First-principles data

At the r2SCAN+rVV10 with HSE06 band edges level, Tb on Cu's site in CuSbS3 in R-3 (in the growth that favours it most) (remark: further charges may be stable) shows an E_form (EF at midgap) of 0.60 eV.

At the hybrid DFT (HSE06) level, the N(Se) defect in monoclinic Cu3Ga3Te4Se2 in #5 (4c position, (x, y, z) = (0.16, 0.75, 0.66)) shows an acceptor level (0/-1) above Ev of 0.03 eV and an acceptor level (0/-1) below Ec of 1.28 eV.